Task: estimate the GGA-PBEsol result for orthorhombic RbLiTa2O6 (Amm2) (lattice parameters set to KLiTa2O6 values).
Answer: calculated minimum direct energy gap 2.782 eV

Q: What does PET-OMat-S (machine-learned potential) give for rhombohedral RuRh (R-3m) ((11-20) plane strained biaxially by -2.25%)?
A: The volume per atom is 13.5 Å³ per atom.

Task: estimate the r²SCAN+D3(BJ) result for a sheet of BiGaTe3 (remark: doubtful).
Answer: electron affinity χ 4.91 eV

Task: estimate the PET-OMAD-S (machine-learned potential) result for hexagonal W6ZnSiSe6 (P-6).
Answer: volume per atom 18.4 Å³ per atom

Task: estimate the GGA-PBE result for W2B (I4/mcm).
Answer: unit-cell parameter a 5.582 Å, lattice constant c 4.787 Å, crystal density 16.86 g/cc, average nearest-neighbour interatomic distance 2.393 Å, minimum first-shell distance around B 2.393 Å and distance from B to its farthest first-shell neighbor 2.393 Å
As measured, it has a = 5.56 Å (tI12) and a density of 17.09 g/cm³ (tetragonal, theoretical density).

Task: estimate the LDA result for trigonal GaAlPSb (P3m1).
Answer: ΔHf -0.29 eV atom⁻¹

Q: What does rev-vdW-DF2 give for SnPbSTe (Pmn21)?
A: The crystal density is 6.867 g/cc, the average nearest-neighbour interatomic distance is 2.830 Å, the unit-cell parameter a is 4.336 Å, the cell length b is 11.95 Å, the lattice constant c is 4.532 Å and the average Pb-site bond length (3 nearest neighbors) is 2.824 Å.

Task: estimate the r²SCAN result for Hf2CSi (Pmmn).
Answer: volume per atom 15.7 Å³ per atom

Task: estimate the HSE03 result for cubic Zr3VO8 (Pm-3m).
Answer: maximum local spin moment 1.013 μ_B

Task: estimate the r²SCAN result for cubic AlB3Sb4 (P-43m) (under +6.75% shear between [001] and [110]).
Answer: average nearest-neighbour interatomic distance 2.335 Å, minimum first-shell distance around B 2.296 Å and distance from B to its farthest first-shell neighbor 2.402 Å

Task: estimate the GGA-PBEsol result for tetragonal TiTaRu2 (P4/mmm).
Answer: unit-cell parameter a 3.063 Å, lattice constant c 6.292 Å, crystal density 12.13 g/cc and average nearest-neighbour interatomic distance 2.658 Å

Task: estimate the GGA-PBE result for orthorhombic Fe3Ni5 (Pmm2) ((001) plane strained biaxially by +0.5%).
Answer: net magnetic moment μ 1.37 μ_B/atom